First-principles data

[DD-PBE0 on HSE06 geometries] beta-gallium sesquioxide, vacant gallium site (VGa), charge +1, spin 1, on the Ga site with 4 O at a mean 1.84 Å, about C1 symmetry, nucleus: Ga with 6 O at 1.91 to 2.17 Å, 4.48 Å from the atom with the most spin (remark: a lower, rearranged state exists; the state is in doubt): ⁶⁹Ga quadrupole coupling constant = 25.3 MHz, spin-up minus spin-down electron count in the atom's Voronoi cell = -0.001 electrons
[optB88-vdW//rev-vdW-DF2] the reaction SiHCl* → SiCl* + H* on Ni/Si-terminated NiSi(111) (remark: the same calculation in rev-vdW-DF2 missed its lab check; the saddle is mainly another motion than the bond's breaking): Ea from the adsorbed reactant = 0.32 eV
[optB88-vdW on rev-vdW-DF2 geometries] clean monoclinic WO₃(001), ordered monolayer of the carboxylic acid C12H24O3 (R-COOH → RCOO* + H*, R = 11-hydroxyundecyl, H* on a surface anion), 3.69 molecules per nm², 2 per cell (remark: not checked against measurements; protons moved, so the layer isn't quite the equation's product): grafting energy per molecule from the vapour onto the ungrafted surface (favourable when negative) = -2.73 eV
[r2SCAN meta-GGA] ferroelectric orthorhombic hafnium(IV) oxide, oxygen divacancy (VO–VO), in its lowest form at each charge (remark: the pair may not be bound; a doubtful electronic state; not checked against measurements): lowest eigenvalue of the elastic dipole tensor in charge state +2, with the Fermi level at the VBM (positive for lattice expansion) = -3.0 eV, P2 (principal elastic dipole components ordered P1 ≤ P2 ≤ P3, positive = expansive), q = +2, EF = E_VBM = -1.2 eV, elastic dipole tensor, max. principal value (q = +2, EF at VBM, > 0 for expansion) = 1.0 eV
[r2SCAN meta-GGA] copper (Fm-3m, #225), one fluorine atom captured by a single vacancy, F next to 12 Cu, including the vacancy's formation, F taken from F2 gas (remark: not checked against measurements): solution energy without ZPE correction = -0.74 eV
[HSE06 hybrid DFT] regular Al-O bond near the interface of Al2O3 on GaN(0001), 1.6 Å into the amorphous Al2O3 from interface 1, the Ga face, (0001), of GaN against Al2O3, total charge 0, reaction: Al-O + H2O → Al-OH + H-O (remark: one path at one site in one model; the bonds that change differ from those named; more than one step, with one saddle converged; not checked against measurements): forward energy barrier = 1.07 eV, back-reaction barrier, Eb,rev = 0.56 eV
[transition-state theory on optB88-vdW//r2SCAN+rVV10] AlN(0001) fully covered by NH₂ and NH₃ in a 3:1 ratio, one per top Al site, reaction Mo(PhEt)2 → Mo(PhEt)* + PhEt (Mo(PhEt)2 = bis(ethylbenzene)molybdenum), 1.00 nm² cell, gas at 10 Pa (remark: r2SCAN+rVV10 missed its lab check on sticking probabilities; a lower path may exist; a structure isn't fully relaxed; from a constrained structure, not a true saddle; the polar slab has an unscreened field; with estimated vibrations): log10 of the reaction probability per surface collision at 250 °C = -11.1
[ωB97X-D3(BJ)] gaseous AgCl(C2H4), name: chloro(ethylene)silver: silver–chlorine distance = 2.283 Å, Ag(center)–C(ligand) distance = 2.277 Å, C2H4-Ag-Cl angle = 180 degrees
[HSE06 hybrid DFT] sinoite (disilicon dinitride oxide), interstitial gold (Auᵢ) (remark: this charge state isn't settled): d_min(Au–Si), q = -3 = 2.55 Å
[ωB97M-V//ωB97X-D3(BJ)] gas-phase dissociative ionization e⁻ + GeMe3(NC4H8) → GeMe2(NC4H8)⁺ + CH3 + 2 e⁻, ligand: pyrrolidino (remark: not checked against measurements): 0 K thermochemical threshold energy = 8.88 eV
[r2SCAN meta-GGA] a Ta vacancy in a stack of amorphous Al2O3 between TaN(001) electrodes with 4.8 more O per nm², in the electrode's outer plane at interface 1, at a site bonded to 5 N + 1 O, 8.0×10¹³ per cm² (remark: one site in one model; only its sign was checked against measurements): electron Schottky barrier shift (positive if the effective work function rises) = 0.24 eV
[r2SCAN ΔSCF on r2SCAN+rVV10 geometries] bare anatase TiO2(101), surface Ti atom (bonded to 5 O, and to O of the adsorbate; 0.7 Å below the adsorbate-free surface's top heavy atom; one of 2 alike) beside reacted hexafluoroacetylacetone (enol) (split into C5HF6O2 (on Ti) and H (on O)), coverage 0.86 per nm² (remark: its lab check passed, but had no case like this; its calibration, in a metal, may not carry over; other products may be lower; less sure, as electrons probably drifted into a level that the hole pulls down; less sure for a transition metal in a compound): titanium 2p3/2 ionisation energy referred to the adsorbate-free surface's vacuum level after calibration against a single measured line = 463.36 eV
[ωB97X-D3(BJ)] gaseous InBr3(SMe2), name: tribromo(dimethyl sulfide)indium: largest bromine–indium–sulfur bond angle = 100 °
[DLPNO-CCSD(T)/CBS//B3LYP-D4 plus ωB97M-V/SMD solvation] aqueous reaction H15FSi10 (SMILES F[SiH]1[SiH]2[SiH2][SiH]3[SiH2][SiH]([SiH2]2)[SiH2][SiH]1[SiH2]3) + H2O → H17FOSi10 (SMILES O[SiH](F)[SiH]1[SiH2][SiH]2[SiH2][SiH2][SiH2][SiH]([SiH2]2)[SiH2]1), undissociated molecules at 1 mol/L in pure water, no explicit solvent (remark: checked against only a few measurements): reaction Gibbs energy ΔrG at 25 °C = -52.9 kJ/mol
[HSE06 hybrid DFT] interstitial O in a stack of amorphous HfO2 and amorphous SiO2 between TiN(001) electrodes with 1.7 more O per nm², 2.0 Å from the electrode's outer plane at interface 2 (with the amorphous SiO2), 8.6×10¹³ per cm² (remark: one site in one model; not checked against measurements): formation energy with the electron reservoir at the electrode Fermi level and O₂ molecules as the atomic reservoir = -2.40 eV
[ωB97M-V/C-PCM//B3LYP-D4 with no outer waters and a literature proton hydration energy] loss of H⁺ from the monoanion C₃H₆NO₂S⁻ to form the dianion C₃H₅NO₂S²⁻ in water, ligand, in any protonation state: L-cysteinate (remark: the same calculation in ωB97M-V/SMD missed its lab check): pKa (25 °C) = 14.9